DFT results

crystal; functional; ΔE_ads for the last O atoms to adsorb [eV]; average adsorption energy E_ads per oxygen adatom [eV]
O_ads on Ru(0001) (O2 dose 1 L, dosing temperature 300 K); the mean of r2SCAN and BEEF-vdW; -2.85; -2.84
oxygen on Zr(0001), after 1 L of O2 at 600 K; PET-MAD (a learned potential); -7.05; -7.13